First-principles data

rubidium lithium mercury fluoride (RbLiHgF6) (P312, #149) was studied in DFT (LDA), where its density of states N(E) averaged over approximately EF ± 0.2 eV equals 1.090 states/eV per atom.
the Ta-Rh compound TaRh2 (Cmmm, #65) was studied in DFT-HSE06 (remark: without LO-TO splitting), where its highest phonon wavenumber at q = 0 (without LO–TO splitting) equals 246 cm^-1.
lithium potassium aluminum chloride (LiK2AlCl6) (Fm-3m, #225) was studied in SevenNet-0 (machine-learned potential), where its modulus of rigidity (Hill average) equals 13.48 GPa, its E_VRH equals 34.62 GPa, its elastic tensor component C11 equals 43.19 GPa, its elastic tensor component C12 equals 18.49 GPa, its elastic tensor component C44 equals 14.29 GPa and its isotropic Poisson ratio (VRH) equals 0.284.
Sb6S3Se2Te4 (Cm) was studied in SG4 (remark: doubtful: it includes the strain energy of another functional's geometry), where its ΔHf equals -0.13 eV atom⁻¹.
Within DFT-PBEsol, the La-Ag-Zn-Ga compound LaAgZnGa2 (F222, #22) is found to have a calculated electronic band gap of 0.00 eV.
Within DFT-r2SCAN, TiSi2C3 (P3m1, #156) (at 10 GPa) is found to have a minimum optical phonon frequency ω_min at the Γ point (imaginary modes negative) of 134.3 cm^-1, an orientation-averaged phonon thermal conductivity at 300 K of 147.6 W/(m K), an in-plane (⊥ c) lattice thermal conductivity at 300 K of 187.2 W/(m K) and an average κL at 300 K (isotopically pure) of 170.8 W/(m K).
Within DFT-r2SCAN, In2Al4P5As (P3m1, #156) (remark: without LO-TO splitting) is found to have a highest phonon wavenumber at q = 0 (without LO–TO splitting) of 468 cm^-1.
NiAs-type AuSn ([0001] axis strained uniaxially by +1%) was studied in BLYP, where its minimum optical phonon frequency ω_min at the Γ point (imaginary modes negative) equals 35.47 cm^-1.
the Ti-Ag compound TiAg3 (P63/mmc, #194) was studied in EAM (force field), where its atomic volume equals 17.4 Å^3/atom.
barium manganese tungsten oxide (BaMnWO6) (P312, #149) ([11-20] axis strained uniaxially by -2%) was studied in DFT-HSE06, where its atomic volume equals 14.3 Å^3/atom.
Within DFT-HSE06, Cr3Si-type Mo3Sn (-3% equibiaxial strain in (001), other strain components zero) is found to have a density of states N(E) averaged over approximately EF ± 0.2 eV of 0.432 states/eV per atom, a strain energy per atom of 58.42 meV per atom and a direction-averaged in-plane stress σip (positive for tension) of -20.59 GPa.
Within rVV10, PtAsO2F6 (Cmmm, #65) is found to have a ΔHf of -1.14 eV atom⁻¹.